Simulation summary

When YRhZn₄ (F-43m) is calculated with SOGGA, the K_0 is 128 GPa.